{"compound": "an adlayer of Me-amd on Ru(10-11)", "system": "1.59 nm² cell, Me-amd: N,N'-dimethylacetamidinate", "method": "rev-vdW-DF2", "electron work function at a surface coverage of 2.5 nm⁻² [eV]": 3.08, "Δq_Bader per adsorbate (mean, negative for electron gain) at 2.5 nm⁻² [e]": -0.72, "electron work function at a surface coverage of 3.2 nm⁻² [eV]": 2.70, "Δq_Bader per adsorbate (mean, negative for electron gain) at 3.2 nm⁻² [e]": -0.51, "electron work function at a surface coverage of 3.8 nm⁻² [eV]": 2.26, "Δq_Bader per adsorbate (mean, negative for electron gain) at 3.8 nm⁻² [e]": -0.52}